Simulation summary

La5YAu4Li2 (I4mm)
functional: r2SCAN+SOC
formation enthalpy: -0.57 eV/atom

NbPt₂S₃Se₃ (P3m1, no. 156)
functional: r2SCAN+rVV10
formation enthalpy: -0.63 eV/atom

W₂MoS₃Se₃ (Cm, no. 8)
functional: PET-OMAD-S+D3(BJ) (machine-learned potential)
formation enthalpy: -0.83 eV/atom

potassium sodium osmium oxide KNaOsO₄ (I4̄, no. 82)
functional: WC
formation enthalpy: -1.43 eV/atom

NbNiGe (F-43m)
functional: r2SCAN
formation enthalpy: -0.33 eV/atom

WPt₃ intermetallic (Pm3̄m, no. 221)
functional: OFR2
formation enthalpy: -0.03 eV/atom

molybdenum arsenide Mo₃As (Pm3̄n, no. 223)
functional: r2SCAN
formation enthalpy: -0.02 eV/atom

magnesium mercury oxide Mg₂HgO₃ (R3̄m, no. 166)
functional: r2SCAN
formation enthalpy: -2.09 eV/atom

lithium silver chloride Li₂AgCl₃ (Immm, no. 71)
functional: r2SCAN+SOC
formation enthalpy: -1.50 eV/atom

MgPb2SSe2 (Cmc21)
functional: r2SCAN
formation enthalpy: -0.92 eV/atom

Cs₂CoCl₄F₂ (I4/mmm, no. 139)
functional: WC
remark: doubtful: it includes the strain energy of another functional's geometry
formation enthalpy: -1.71 eV/atom

ordered W₀.₅Mo₀.₅Pt₂ (P4/mmm, no. 123)
functional: SevenNet-l3i5 (machine-learned potential)
formation enthalpy: -0.24 eV/atom

Zn₃As₂O₈ (P1̄, no. 2)
functional: r2SCAN
formation enthalpy: -1.52 eV/atom

Pd₄Pt₄Ag intermetallic (I4/mmm, no. 139)
functional: SevenNet-l3i5 (machine-learned potential)
formation enthalpy: -0.03 eV/atom

Ti₃MnAu₈ intermetallic (Immm, no. 71)
functional: r2SCAN
formation enthalpy: -0.45 eV/atom

Ta₄ZrRh intermetallic (P4/mmm, no. 123)
functional: PBEsol+SOC
remark: doubtful: it includes the strain energy of another functional's geometry
formation enthalpy: -0.10 eV/atom